{"compound": "RbNa11Rh6F36", "space_group": "P3", "method": "r²SCAN", "remark": "the magnetic order is undecided", "magnetic moment per atom [μB/atom]": 0.00}
{"compound": "Ga3CrO6", "space_group": "I-4m2", "method": "r2SCAN+U", "E_f [eV/atom]": -2.21}
{"compound": "NbIr8", "space_group": "I4/mmm", "system": "(301) surface", "method": "r²SCAN", "ΔE_H* (r2SCAN) [eV]": -0.67}
{"compound": "(103)-oriented Mg8AlSi7As16 surface", "space_group": "P-4, #81", "method": "r²SCAN", "γ_surf [J m⁻²]": 0.79}
{"compound": "KHf2N3", "space_group": "I4/mmm", "system": "(100) surface", "method": "PBEsol", "γ_surf [J m⁻²]": 1.28}
{"compound": "(12-2)-oriented LiBaAl3N4 surface", "space_group": "P-1, #2", "method": "r2SCAN+rVV10", "γ_surf [J m⁻²]": 1.35}
{"compound": "(010)-oriented NH4Mo5S10·2NH3 surface", "space_group": "Pm, #6", "method": "rev-vdW-DF2", "γ_surf [J m⁻²]": 0.23}
{"compound": "(110)-oriented TiTa3Si2 surface", "space_group": "Cmmm, #65", "method": "PBEsol", "γ_surf [J m⁻²]": 2.70}